First-principles data

Calculations on Cd<sub>3</sub>ZnTeSe<sub>3</sub> (R3m) with SevenNet-0 (machine-learned potential) yield a volume per atom of 29.7 Å^3/atom.